Q: What does HSE06 give for neutral silver on the titanium site (Ag_Ti) in Ag₃InTiSe₄ (P-43m, cubic) (36 atoms/cell)?
A: The theoretical width of the largest electronic gap close to EF is 1.082 eV, the theoretical HOMO-LUMO gap is 0.618 eV, the total magnetization of the cell is 3 μ_B and the maximum atom-resolved spin moment is 0.209 μ_B.

Q: What does r2SCAN+SOC give for ordered W₀.₁₂₅Mo₀.₈₇₅ (R-3m, rhombohedral)?
A: The DOS near EF (about ±0.4 eV) is 0.596 states/eV per atom.

Task: estimate the PET-OMat-S (machine-learned potential) result for a substitutional nickel impurity at the copper site (Ni_Cu) in SrCuGa₂Al (I-4m2, tetragonal) (1-in-5 replacement).
Answer: ΔE_sub -0.2 eV

Task: estimate the r2SCAN+D4 result for the (010) facet of La₆P₅S (C2/m, monoclinic) (12.6 Å thin film).
Answer: γ_surf 1.5 J/m^2